r²SCAN run on triclinic Fe3Nb3SO11 in P1, far pair (remark: not the ground state; doubtful: it includes the strain energy of another functional's geometry) finished: pair interaction energy (negative = attractive) = -0.689 eV
rMS-RPBEl run on rhombohedral ordered Ir3Te7.5Se0.5 in R-3, close pair (remark: doubtful: it includes the strain energy of another functional's geometry) finished: pair interaction energy (negative = attractive) = -0.004 eV
vdW-DF-C09 run on triclinic Sr2In4O7N in P1, close pair (remark: doubtful: it includes the strain energy of another functional's geometry) finished: pair interaction energy (negative = attractive) = -0.162 eV
PBEsol run on cubic Fe8Al7Pt in Fd-3m, far pair (remark: doubtful: the cells may differ in a second way, such as a distortion that only some of them made, so their differences needn't come from the stated change) finished: pair interaction energy (negative = attractive) = -0.174 eV
r2SCAN+rVV10 run on triclinic In6ReSe7 in P1, middle pair finished: pair interaction energy (negative = attractive) = -0.266 eV
r²SCAN run on triclinic Pb4O7Br in P1, middle pair (remark: doubtful) finished: pair interaction energy (negative = attractive) = -0.048 eV
r²SCAN run on orthorhombic Sc10TaGe5 in Amm2, middle pair (remark: doubtful) finished: pair interaction energy (negative = attractive) = 0.077 eV
PET-MAD-S 1.6 (machine-learned potential) run on orthorhombic Be2Cu4Sn2PS7 in Imm2, close pair finished: pair interaction energy (negative = attractive) = 0.293 eV
PET-OMat-S (machine-learned potential) run on Ta9As2Te16 in P1, close pair (remark: doubtful: it includes the strain energy of another functional's geometry) finished: pair interaction energy (negative = attractive) = -0.469 eV
vdW-DF3-opt1 run on triclinic Sc7BiTe2Se2 in P1, far pair (remark: doubtful: it includes the strain energy of another functional's geometry) finished: pair interaction energy (negative = attractive) = -2.071 eV
PBEsol+D3(BJ) run on monoclinic Bi3Sb3O3AsS5 in Cm, close pair (remark: doubtful: it includes the strain energy of another functional's geometry) finished: pair interaction energy (negative = attractive) = 0.051 eV
r²SCAN run on orthorhombic Ga6Al2P2SiSb5 in Amm2, far pair finished: pair interaction energy (negative = attractive) = 0.065 eV
r²SCAN run on triclinic Cd3Zn6Se3AsTe5 in P1, close pair (remark: doubtful: the reference from which the result counts may be unsound) finished: pair interaction energy (negative = attractive) = 0.111 eV
r²SCAN run on Al25Te2P27 in R3m, far pair (remark: doubtful) finished: pair interaction energy (negative = attractive) = -0.139 eV
PET-MAD-S 1.6 (machine-learned potential) run on monoclinic Hf4Ti4Al15Ga in Cm, far pair finished: pair interaction energy (negative = attractive) = -0.019 eV
r²SCAN run on monoclinic Nb2Sn4S6Se5Cl in Cm, close pair (remark: doubtful: it includes the strain energy of another functional's geometry) finished: pair interaction energy (negative = attractive) = -0.181 eV
HSE06 run on triclinic Mg3Zn18S9P2Te10 in P1, middle pair (remark: doubtful: it includes the strain energy of another functional's geometry) finished: pair interaction energy (negative = attractive) = -0.072 eV
MACE-MPA-0 (machine-learned potential) run on B24C5As in Cm, middle pair (remark: doubtful: the cells may differ in a second way, such as a distortion that only some of them made, so their differences needn't come from the stated change) finished: pair interaction energy (negative = attractive) = 2.055 eV
HSE06 run on Ga3B15P16O2 in P3, far pair (remark: doubtful: it includes the strain energy of another functional's geometry) finished: pair interaction energy (negative = attractive) = -1.845 eV
r²SCAN run on orthorhombic Ta4B7P in Cmmm, close pair (remark: doubtful) finished: pair interaction energy (negative = attractive) = -0.340 eV
rev-vdW-DF2 run on Ge23Se in P1, far pair (remark: doubtful: it includes the strain energy of another functional's geometry) finished: pair interaction energy (negative = attractive) = -0.261 eV
r2SCAN+rVV10 run on triclinic Na4Ca2Ge2ICl11 in P1, middle pair finished: pair interaction energy (negative = attractive) = -0.036 eV
r2SCAN+D3(BJ)-ATM+SOC run on orthorhombic Mg4Pd9AuP4 in Cmmm, middle pair (remark: doubtful: it includes the strain energy of another functional's geometry) finished: pair interaction energy (negative = attractive) = 0.007 eV
PBEsol run on Ti4Nb4Mo7Pb in Cmmm, middle pair (remark: doubtful) finished: pair interaction energy (negative = attractive) = -0.007 eV